Calculated properties

β-Si3N4(0001) with 6.0 NH2 and 6.0 NH per nm², band of the N-H stretch of weakly hydrogen-bonded NH bonded to two Si (2 modes per cell) at the reacting site before the step N-H* + MoCl5 → N-MoCl4* + HCl, 1.5 nm² cell | r2SCAN+rVV10 (remark: such values missed their lab check in r2SCAN+rVV10) | intensity-weighted average harmonic wavenumber 3394 cm^-1 | harmonic frequency with H replaced by D 2479 cm^-1
H-capped (001) face of silicon with 2×1 periodicity, band of the rock of BH2 bonded to two Si (one mode per cell) at the reacting site after the step BH3(g) + H* → BH2* + H2(g) (at a surface Si atom), cell area 2.4 nm² | r2SCAN+rVV10 (remark: the product may have lower forms) | harmonic frequency 551 cm^-1 | harmonic frequency with H replaced by D 420 cm^-1
hydroxylated m-HfO2(001) (7.6 μ-OH per nm²), band of the antisymmetric Si-C stretch of CH3 bonded to Si (mixed with the rock of CH3 bonded to Si; one mode per cell) at the reacting site after the step O-H* + SiMe3(NMe2) → O-SiMe3* + HNMe2, cell area 1.1 nm² | rev-vdW-DF2 (remark: such values missed their lab check in r2SCAN+rVV10; the product may have lower forms) | harmonic frequency 668 cm^-1
low quartz (silicon dioxide), B_Si-Na_i pair, charge +1, C1 symmetry, local vibrational mode: the 2nd highest of 4 | PBEsol at r2SCAN's lattice (remark: its lab check passed, but had no case like this; may lie within the host's longitudinal optical band) | harmonic vibrational frequency 1265 cm^-1
otherwise H-covered Ge(110), gain peak (mostly the Ge-H stretch of GeH bonded to three Ge) in the infrared difference spectrum (after less before, reacting groups only, field normal to the surface, 20 cm-1 line width) of the step SiH2Cl2(g) → SiHCl2* + H* (at two bonded surface atoms (bare Ge and bare Ge)), 1.4 nm² cell | r2SCAN+rVV10 (remark: the product may have lower forms) | harmonic frequency 2063 cm^-1
InP (indium(III) phosphide), Va_In-H_i pair, charge -2, C3v symmetry, local vibrational mode: the 3rd highest of 3, mostly of atoms other than the defect's H, in a phonon gap | HSE06 at r2SCAN's lattice (remark: its lab check passed, but had no case like this) | harmonic mode frequency ω (64-site supercell, Brillouin zone sampled at one point) 203 cm^-1
4H-silicon carbide, Ga_Si-C_i pair, 4H polytype, charge -1, Cs symmetry, local vibrational mode: the 2nd highest of 2, in a phonon gap | HSE06 at r2SCAN's lattice (remark: its lab check passed, but had no case like this) | harmonic vibrational frequency 658 cm^-1
AlN(10-10) fully covered with Al–NH2 and N–H groups (one adsorbate per top-layer Al or N), loss peak (mostly the scissor of NH2 bonded to Al) in the infrared difference spectrum (after less before, reacting groups only, field normal to the surface, 20 cm-1 line width) of the step N-H* + Hf(NEtMe)4 → N-Hf(NEtMe)3* + HNEtMe, cell area 0.9 nm² | r2SCAN+rVV10 (remark: noisy force constants; the product may have lower forms) | harmonic frequency 1559 cm^-1
hydroxylated α-Al2O3(0001), with 15.3 bridging OH per nm², band of the antisymmetric Si-C stretch of CH3 bonded to Si (mixed with the rock of CH3 bonded to Si; 2 modes per cell) at the reacting site after the step O-H* + SiMe3(NMe2) → O-SiMe3* + HNMe2, 1.4 nm² cell | r2SCAN+rVV10 (remark: such values missed their lab check in r2SCAN+rVV10; the product may have lower forms) | intensity-weighted average harmonic wavenumber 659 cm^-1
GaN (gallium(III) nitride), Li_Ga-Li_i pair, charge -1, Cs symmetry, local vibrational mode: the 4th highest of 9 found about its light atoms, in a phonon gap | r2SCAN meta-GGA (remark: its lab check passed, but had no case like this; further local modes may be missing) | harmonic vibrational frequency 488 cm^-1 | harmonic wavenumber (⁶Li in place of ⁷Li at both of the defect's Li) 510 cm-1
gaseous MoClI⁻, sextet, anion of: chloroiodomolybdenum | ωB97X-D3(BJ) | harmonic frequency 1 of 4 (lowest to highest) 55 cm^-1 | harmonic frequency 2 of 4 (lowest to highest) 55 cm^-1 | harmonic frequency 3 of 4 (lowest to highest) 174 cm^-1 | harmonic frequency 4 of 4 (lowest to highest) 307 cm^-1
gaseous NiF3⁻, triplet, anion of: nickel trifluoride | ωB97X-D3(BJ) | harmonic frequency 1 of 6 (lowest to highest) 129 cm^-1 | harmonic frequency 2 of 6 (lowest to highest) 134 cm^-1 | harmonic frequency 3 of 6 (lowest to highest) 190 cm^-1 | harmonic frequency 4 of 6 (lowest to highest) 503 cm^-1 | harmonic frequency 5 of 6 (lowest to highest) 548 cm^-1 | harmonic frequency 6 of 6 (lowest to highest) 550 cm^-1